Computed values

When Cs2MgZnF6 (Fm-3m) is calculated with PET-MAD-S 1.6 (machine-learned potential), the bulk modulus is 74 GPa.